{"formula": "Tl2PbO2", "sg": "R-3m", "xc": "DFT-r2SCAN", "net moment [μB/atom]": 0.00}